DFT results

When the (10-10) facet of hexagonal Hf3PdNi2Al3 [P-62m] (slab thickness = 6.0 Å) is calculated with r2SCAN, the work function is 4.0 eV.
We ran HSE06 on the (110) facet of monoclinic Ag2CuIn4 [C2/m] (slab thickness = 4.1 Å) (remark: doubtful: it includes the strain energy of another functional's geometry) and found that its surface energy per unit area is 0.7 J m-2.
When an indium substitutional on antimony (InSb) in chalcostibite CuSbS2 (sublattice concentration 1/8) is calculated with HISS, the theoretical width of the largest electronic gap close to EF is 1.399 eV and the theoretical occupied-unoccupied gap is 1.399 eV. In experiments on CuSbS2 (Pnma), the band gap is 1.5 eV (direct, p-type).
When tetragonal Zr4TiZn [P4/mmm] is calculated with SG4, the density of electronic states g(E) within roughly 0.2 eV on either side of the Fermi level is 1.318 states/eV per atom.
We ran r²SCAN+rVV10 on the neutral gold vacancy (VAu) in orthorhombic Na4AuCoO5 [Cmcm] (supercell of 44 atoms) and found that its total spin magnetic moment of the cell is 17 Bohr magnetons and its largest atomic spin magnetic moment is 2.796 Bohr magnetons.
We ran r2SCAN on orthorhombic TiCuB [Cmcm] and found that its density of electronic states g(E) within roughly 0.4 eV on either side of the Fermi level is 0.301 states/eV per atom.
We ran HSE06 on the (101) facet of tetragonal MgLa2Cu2 [P4/mbm] (slab thickness = 3.5 Å) (remark: doubtful: it includes the strain energy of another functional's geometry) and found that its surface energy per unit area is 1.0 J m-2.
When an iron substitutional on niobium (FeNb) in cubic Ca2Nb2O7 [Fd-3m] (sublattice concentration 1/8) is calculated with r²SCAN+rVV10, the total spin magnetic moment of the cell is 3 Bohr magnetons and the largest atomic spin magnetic moment is 2.401 Bohr magnetons.
When an arsenic substitutional on selenium (AsSe) (next to 2 Pt and 1 Sn) in monoclinic SnPtSe4 [C2/m] (sublattice concentration 1/24) is calculated with r²SCAN+D3(BJ)-ATM, the substitution energy E_sub is 1.0 eV.
When the (10-11) facet of trigonal Ba2SrSb2 [P-3m1] (slab thickness = 12.3 Å) is calculated with LDA (remark: doubtful: it includes the strain energy of another functional's geometry), the surface energy per unit area is 0.5 J m-2.
We ran r²SCAN+D3(BJ) on an atomically thin sheet of orthorhombic AlOCl [Pca2_1] (2-layer-thick film) and found that its hole effective mass (harmonic mean over directions) is 1.390 m0.
When monoclinic Mn2Pd6Ag [C2/m] is calculated with HSE03 (remark: not the ground state), the net magnetization is 1.1 μB per atom.